r2SCAN+rVV10 on rev-vdW-DF2 geometries run on (0001) face of bare cobalt, ordered monolayer of the alcohol C12H26O (R-OH → RO* + ½ H2, R = dodecyl), areal density 4.76 nm⁻², 1-molecule supercell (remark: not checked against measurements; uncertain by about 0.2 μB) finished: change in the ferromagnetic slab's spin magnetic moment on monolayer formation = 0.4 μB per molecule
r2SCAN+rVV10 on rev-vdW-DF2 geometries run on (111) face of bare nickel, ordered monolayer of the alkyne C10H18 (R-C≡CH → RCC* + ½ H2, R = octyl), areal density 5.5 nm⁻², 2-molecule supercell (remark: not checked against measurements; uncertain by about 0.2 μB) finished: change in the ferromagnetic slab's spin magnetic moment on monolayer formation = -1.1 μB per molecule